Q: What does PET-OMat-S (machine-learned potential) give for orthorhombic HfNiGe₂Si₂ (space group No. 22) (under an applied pressure of 4.5 GPa)?
A: The volume is 15.0 Å³/atom.